Simulation summary

According to RPBE on r2SCAN geometries, interstitial Ta in amorphous Ni50Ta50 (relaxed from the largest voids, site-averaged) (remark: not checked against measurements; a learned potential made the glass; some hops don't start from their lowest state) has a solution energy at the saddle point of the lowest-barrier hop, relative to bulk Ta of 2.20 eV.
According to DD-r2SCAN, a B interstitial in α-quartz O2Si (P3221) (total magnetization (μB): 1 for q = 0, 0 for q = -1, metastable minimum for q = -1) (remark: one charge is never the lowest (negative U)) has a configuration coordinate displacement ΔQ for the 0/-1 transition of 7.35 amu^½ Å and a ΔR_max between charge states 0 and -1 of 0.80 Å.
At the PBEsol on r2SCAN+rVV10 geometries level, a shorted capacitor of wurtzite Al0.67Sc0.33N (0001) on Pt(111) and under Ti(0001) (8 cation planes thick, ordered alloy with zigzag chains of the rarer cation, fcc Pt and hcp Ti strained to fit the film, single domain, polarized away from the top interface) (remark: not checked against measurements; an electrode reconstructed; an interface reacted) shows an out-of-plane internal field E_int in the film (positive if parallel to the polarization) of 6.1 MV/cm.
According to r2SCAN, a complex of substitutional Lu on the Hf site and a vacant O site in monoclinic HfO2 (O site surrounded by 3 Hf atoms averaging 2.08 Å away, m_tot(q = +1) = 0 μB, m_tot(q = 0) = 1 μB, q = 0 not in its ground-state configuration) (remark: such barriers missed their lab check, and real ones can be far lower) has an activation barrier for capture of an electron at charge +1, Marcus model of 0.01 eV.
At the rev-vdW-DF2 level, Si3H8* → SiH3SiH2SiH2* + H* on Si-terminated RhSi(011) (MnP type, b < a < c) with 8.8 Cl nm⁻² preadsorbed (slab area 1.58 × 10⁻¹⁴ cm² per cell) (remark: this method missed its lab check on clean surfaces' barriers; the barrier may be too low, as DFT didn't follow the whole path) shows a barrier height from the adsorbed reactant to the transition state of 0.03 eV, a reverse barrier referenced to the products adsorbed separately of 1.54 eV and an apparent activation energy relative to the gas-phase reactant of -0.66 eV.
According to r2SCAN+rVV10, the etch step *Ti + *OH + HBr(g) → *Ti-Br + H2O(g) (HBr turning OH into H2O; once the site has reacted with 1 HBr) on anatase TiO2(001) without adsorbates (periodic surface cell, 1.28 nm² in area) (remark: the surface is metastable, as it has a lower form) has a ZPVE correction to ΔE_rxn (separated products relative to separated reactants) of 0.08 eV.
At the r2SCAN with half a core hole level, an O atom (neighbours Ga at 1.82 Å (which has 4 O), Ga at 1.89 Å (4 O), Ga at 1.93 Å (4 O)) in amorphous Ga2O3 (defect-free, quenched sample 5, 1 eV broadening, energy scale calibrated to ZnO's measured peak) (remark: not checked against measurements; a learned potential made the glass) shows an O K-edge absorption cross section at the 1st of 3 peaks of 0.90 Mb, a peak absorption cross section at the oxygen K edge (2nd peak out of 3) of 1.08 Mb and a σ_abs at the 3rd of 3 O K-edge peaks of 1.37 Mb.
At the r2SCAN with HSE06 band edges level, Au on Hf's site in HfSiO4 (I41/amd) (remark: spin-orbit coupling matters here, and is left out; less sure for a partly filled d or f shell; a charge may not be stable; the carriers may be the host's own; the host's gap may be too narrow) shows an E(+3/+1) - E_VBM of 0.15 eV and an E_CBM - E(+3/+1) of 7.09 eV.
At the HISS level, a N interstitial in baddeleyite (O2Zr) (spin magnetic moments of 0 and 1 μB in charge states +3 and +2, respectively) (remark: such barriers missed their lab check, and real ones can be far lower) shows a classical electron trapping barrier from configuration-coordinate potential energy curves, defect charge +3 before capture of 1.79 eV and an activation barrier for capture of an electron at charge +3, Marcus model of 1.67 eV.
According to transition-state theory on RPBE with r2SCAN+rVV10's prefactor, a F adatom on Pt(100) (remark: the same calculation in r2SCAN+rVV10 missed its lab check on barriers) has a per-path rate constant for hopping in the lowest-barrier direction at 25 °C of 2.4e+11 s⁻¹.
According to r2SCAN ΔSCF on r2SCAN+rVV10 geometries, an N atom (in C4H13N2Si; bonded to 2 C and Si) of the adsorbed product of the step SiH(NMe2)3 → SiH(NMe2)2* + NMe2* on bare (10-10) facet of hexagonal wurtzite ZnO (adsorbed at a surface density of 0.75 × 10¹⁴ per cm²) (remark: not checked against measurements; the product may have lower forms) has a chemical shift ΔEb of the N 1s core level relative to N with 2 C and one Si as bonded neighbours in an isolated HSi(NMe2)3 molecule of 0.79 eV, a ΔBE_initial(N 1s) vs. N bonded to 2 C and Si in SiH(NMe2)3(g) of 1.86 eV and a ΔEFS, final-state part of the N 1s CLS referenced to N bound to 2 C and Si in gaseous HSi(NMe2)3 of -1.07 eV.
According to r2SCAN ΔSCF, an O atom (of a hydroxyl; neighbours In at 2.26 Å (which has 5 O), In at 2.26 Å (6 O), In at 2.30 Å (5 O); H at 1.020 Å; 1.02 Å from the defect) at interstitial H (charge +1; as a hydroxyl; nearest metals In at 2.6 Å, In at 2.6 Å, In at 2.6 Å, In at 2.8 Å and Zn at 2.8 Å) in amorphous In-Zn-O with In:Zn = 5:1 (remark: a learned potential made the glass; includes a lasting rearrangement of the glass; without the cell's charged background, about 0.2 eV higher per unit of positive charge) has a ΔEB(O 1s) with respect to the pristine-film O average of 1.00 eV.